Simulation summary

Calculations on an O atom (bonded to 2 In, 1 Ga and 1 Zn; 2.70 Å from the defect) at interstitial H (charge -1; as H on metal; nearest metals Ga at 1.7 Å, Zn at 1.7 Å, In at 3.0 Å, Ga at 3.0 Å and In at 3.2 Å) in amorphous In-Ga-Zn oxide (In:Ga:Zn = 2:2:1) with r2SCAN (remark: not checked against measurements; a learned potential made the glass; usually not the lowest form at this charge; includes a lasting rearrangement of the glass; without the cell's charged background, about 0.2 eV higher per unit of positive charge; with the core hole its sign may differ) yield an initial-state O 1s core-level shift (CLS) from the mean O binding energy in the defect-free film of -0.37 eV and an initial-state oxygen 1s core-electron binding energy minus that of the same atom without the defect of -0.07 eV. Calculations on a Si dangling bond (backed by three N) near the interface of Si3N4 on the polar faces of Al0.25Ga0.75N (1.0 Å into the amorphous Si3N4 from interface 2, the N face, (000-1), of Al0.25Ga0.75N against Si3N4, total charge 0, reaction: Si• + H2 → Si-H + H) with r2SCAN+rVV10 (remark: one path at one site in one model; the products have a lower arrangement; not checked against measurements) yield a final-state energy on the reaction path, measured from the unreacted neutral dangling bond and isolated H2 of 0.43 eV. With a mean-field microkinetic model on r2SCAN+rVV10//rev-vdW-DF2 (worse than guessing on published processes), we obtain for molybdenum thermal ALD on the Mo(110) surface by alternating MoOCl3 and CO pulses (doses: 10 Pa for 2 s then 100 Pa for 10 s, with 5 s purges) (remark: this model missed its lab check; saturation is unsure, as dense layers rebuild the surface; no growth of Mo, with solid C favoured; that may be false, as this functional puts deposition too far uphill; not yet steady) a net GPC (Mo, 300 °C) of 0.0063 atoms/nm² and a net GPC (Mo, 400 °C) of 0.00 atoms/nm². Calculations on Mo(C6H6)2 adsorbed on the clean W(110) surface (molecularly adsorbed at 0.88 per nm²) with r2SCAN+rVV10 (remark: partly dissociated, with a bond stretched by over 18%) yield a substrate deformation energy E_def,sub of 0.63 eV, a deformation energy of the adsorbate of 7.01 eV, an E_int between the deformed adsorbate and surface of -11.51 eV and an E_ads,nl (nonlocal dispersion part of the adsorption energy) of -1.30 eV.